zinc metavanadate (ZnV2O6) (P4_2/mnm), (1 1 0) surface by r2SCAN+rVV10 => ionization energy 7.5 eV
Li4Ca3AlPN6 (P2/m), (20-1) surface by r2SCAN meta-GGA => ionization energy 3.0 eV
KSc(CO3)2 (R-3c), (0001) surface by r2SCAN meta-GGA => ionization energy 4.8 eV
Rb3AsSe4 (Pnma), (010) surface by r2SCAN meta-GGA => ionization energy 4.1 eV